compound, symmetry, system, theory, remark, result
tetragonal La2Zn2PSbO2, P4mm, -1.5% uniaxial strain along [100], GAM, -, E_strain 2.132 meV atom⁻¹; tension-positive uniaxial stress -1.850 GPa
rock-salt tin selenide, -, -1.5% uniaxial strain along [111], DFT (PBEsol), -, E_strain 0.987 meV atom⁻¹; tension-positive uniaxial stress -0.732 GPa
tetragonal Mg2La2Pd, I4/mmm, +3% biaxial strain in the (001) plane, DFT (PBEsol), -, E_strain 7.351 meV atom⁻¹; mean in-plane normal stress in the tension-positive convention 1.317 GPa
monoclinic GaB3Sb2As2, Cm, -1% uniaxial strain along [010], DFT (PBEsol), -, E_strain 0.978 meV atom⁻¹; tension-positive uniaxial stress -1.669 GPa
tetragonal ZrAgGa2, P4/mmm, +3% biaxial strain in the (001) plane, DFT-LDA, doubtful, E_strain 15.42 meV atom⁻¹
tetragonal Al2Se5, I4/m, +1% biaxial strain in the (001) plane, r2SCAN meta-GGA, -, E_strain 0.590 meV atom⁻¹; mean in-plane normal stress in the tension-positive convention 0.365 GPa
AgSnSb, F-43m, +2.25% uniaxial strain along [001], PET-OMat-S+D3(BJ) (machine-learned potential), -, E_strain 1.766 meV atom⁻¹; tension-positive uniaxial stress 0.905 GPa
4H-SnS2, P63mc, +1.5% biaxial strain in the (0001) plane, rev-vdW-DF2, -, E_strain 4.227 meV atom⁻¹; mean in-plane normal stress in the tension-positive convention 2.015 GPa